Calculated properties

Rb2NaNiF6 (No. 139)
functional: r²SCAN+U shifted to the HSE06 gap
computed absorption edge offset above Eg: 0.08 eV
direct absorption onset at α = 10 μm⁻¹: 5.23 eV
limiting efficiency of a 0.5-micrometre-thick solar cell based on the direct absorption spectrum: 2.2 %

Cu14AuAl (No. 38), Au-197 Mossbauer data
functional: r2SCAN meta-GGA
gold quadrupole splitting Δ: -0.77 mm/s
electric field gradient Vzz at Au: -6.93 ×10²¹ V/m²
Au quadrupolar asymmetry parameter ηQ: 0.53